According to r²SCAN+rVV10 with HSE06 band edges, the tetragonal Si$_3$Ge (112) [diamond structure (110)]/cubic Si (110) heterojunction has a barrier height for holes going from Si$_3$Ge to Si of 0.282 eV and a barrier height for electrons going from Si to Si$_3$Ge of -0.00888 eV. Experiment gives the interface of Si with Si0.75Ge0.25 a valence band offset of 180 meV (Si0.75Ge0.25's edge is the higher, film, strained, on unstrained Si (y = 0), error 60 meV, in situ x-ray photoemission) and a conduction band offset of 0 eV (in size, film, strained, on unstrained Si (y = 0), error 60 meV, in situ x-ray photoemission).
At the r²SCAN+rVV10 with HSE06 band edges level, Fm-3m NdN(100) on Fm-3m LaN(100) (remark: 4f levels left out) shows a barrier height for holes going from NdN to LaN of -0.153 eV and a barrier height for electrons going from LaN to NdN of -0.300 eV.
At the r²SCAN+rVV10 with HSE06 band edges level, the cubic CdSe (110)/orthorhombic MgTe$_2$O$_5$ (001) heterojunction shows a barrier height for holes going from CdSe to MgTe$_2$O$_5$ of -0.252 eV and a barrier height for electrons going from MgTe$_2$O$_5$ to CdSe of -2.13 eV.
At the r²SCAN+rVV10 with HSE06 band edges level, lithium chloride (100) deposited on potassium hexachloroplatinate (111) shows a barrier height for holes going from LiCl to K$_2$PtCl$_6$ of 0.0190 eV and a barrier height for electrons going from K$_2$PtCl$_6$ to LiCl of 4.99 eV.
According to r²SCAN+rVV10 with HSE06 band edges, the hexagonal AlN (10$\bar{1}$0)/rhombohedral InBO$_3$ (10$\bar{1}$4) heterojunction has a barrier height for holes going from AlN to InBO$_3$ of 0.703 eV and a barrier height for electrons going from InBO$_3$ to AlN of 1.59 eV.
According to r²SCAN+rVV10 with HSE06 band edges, Imma Ca3GeO(110) on P63/mmc MoSe2(0001) has a barrier height for holes going from Ca$_3$GeO to MoSe$_2$ of 1.17 eV and a barrier height for electrons going from MoSe$_2$ to Ca$_3$GeO of 0.380 eV.
According to r²SCAN+rVV10 with HSE06 band edges, the cubic BaTe (100)/cubic Sc$_2$O$_3$ (100) heterojunction has a barrier height for holes going from BaTe to Sc$_2$O$_3$ of 2.40 eV and a barrier height for electrons going from Sc$_2$O$_3$ to BaTe of -1.24 eV.
According to r²SCAN+rVV10 with HSE06 band edges, the rhombohedral Sr$_3$P$_2$O$_8$ (0001)/SnSe (100) (Pnma) heterojunction has a barrier height for holes going from Sr$_3$P$_2$O$_8$ to SnSe of -1.76 eV and a barrier height for electrons going from SnSe to Sr$_3$P$_2$O$_8$ of 4.79 eV.
According to r²SCAN+rVV10 with HSE06 band edges, the spinel ZnRh$_2$O$_4$ (110)/tetragonal AlInAs$_2$ (112) [zincblende (110)] heterojunction has a barrier height for holes going from ZnRh$_2$O$_4$ to AlInAs$_2$ of -1.30 eV and a barrier height for electrons going from AlInAs$_2$ to ZnRh$_2$O$_4$ of 0.239 eV.
According to r²SCAN+rVV10 with HSE06 band edges, the tetragonal ZnF$_2$ (100)/monoclinic Nb$_2$O$_5$ (001) heterojunction, lattice match 2 has a barrier height for holes going from ZnF$_2$ to Nb$_2$O$_5$ of -1.28 eV and a barrier height for electrons going from Nb$_2$O$_5$ to ZnF$_2$ of 0.767 eV.
According to r²SCAN+rVV10 with HSE06 band edges, Fd-3m MgAl2O4(111) on P63/mmc Al5C3N(0001) has a barrier height for holes going from MgAl$_2$O$_4$ to Al$_5$C$_3$N of -2.53 eV and a barrier height for electrons going from Al$_5$C$_3$N to MgAl$_2$O$_4$ of 2.44 eV.
At the r²SCAN+rVV10 with HSE06 band edges level, the cubic LiBr (100)/cubic Cu$_3$NbSe$_4$ (100) heterojunction shows a barrier height for holes going from LiBr to Cu$_3$NbSe$_4$ of -1.66 eV and a barrier height for electrons going from Cu$_3$NbSe$_4$ to LiBr of 2.33 eV.